crystal, symmetry, theory, result
hexagonal ordered KMo3Se1.5S1.5, "P-6, no. 174", r2SCAN+rVV10, crystallographic density Dx 5.40 g/cc; energy above the lowest-energy combination of other phases 2 meV/atom; cohesive energy (E_coh) 4.82 eV per atom; DOS at the Fermi level 0.01 per eV per atom
rhombohedral MnCu2N2, "R-3m, no. 166", r2SCAN, crystallographic density Dx 6.63 g/cc; energy above the lowest-energy combination of other phases 363 meV/atom; cohesive energy (E_coh) 3.99 eV per atom; DOS at the Fermi level 0.43 per eV per atom
monoclinic TiDy10Si9O34, "Cm, no. 8", r2SCAN, crystallographic density Dx 5.72 g/cc; energy above the lowest-energy combination of other phases 38 meV/atom
monoclinic Al2CuLiS4, "P2_1, no. 4", r2SCAN, crystallographic density Dx 2.76 g/cc; energy above the lowest-energy combination of other phases 8 meV/atom; cohesive energy (E_coh) 4.27 eV per atom